DFT results

At the r²SCAN level, HfZr2SiO8 (space group I-42m, no. 121) shows a directionally averaged hole effective mass (harmonic mean) of 2.131 m₀, a highest zone-center phonon frequency of the computed cell of 850.2 cm^-1 and a mixing enthalpy with respect to I-42m Zr3SiO8 and I-42m Hf3SiO8 of -0.264 meV atom⁻¹. According to GGA-PBEsol, NaKHgTe (space group F-43m, no. 216) has a directionally averaged hole effective mass (harmonic mean) of 0.421 m₀, a G_VRH of 9.59 GPa, a VRH Young's modulus of 24.82 GPa, an elastic constant C11 of 35.66 GPa and an elastic constant C12 of 12.43 GPa.